| formula | space group | method | calculated E_gap [eV] |
|---|---|---|---|
| ordered ScHf₂.₅Zr₀.₅N | Amm2 | DFT (PBE) | 0.00 |